Simulation summary

Calculations on orthorhombic ScHf3 [#59] with DFT-r2SCAN yield an unscreened free-carrier plasma energy ħω_p of 3.25 eV, a minimum principal-axis bare plasma energy ħω_p,min of 3.11 eV, a lowest bulk plasmon energy of 7.48 eV, a solar absorptivity of the opaque material of 44 %, a visible light transmittance of a 10 nm film of 19 % and a hyperbolic bandwidth of 0.00 eV.
Calculations on orthorhombic C2H5Li2NO6S [#33] with r2SCAN+rVV10 yield a stiffness matrix element C44 of 24.6 GPa, a stiffness matrix element C55 of 14.8 GPa and a stiffness matrix element C66 of 14.5 GPa.
With DFT-r2SCAN, we obtain for tetragonal Pt6CdSn [#123] an enthalpy of formation of -0.33 eV atom⁻¹.
Calculations on monoclinic Sr2PuO5 [#15] with r2SCAN+U yield a modulus of the Pu atomic spin moment with SO coupling of 1.80 μ_B.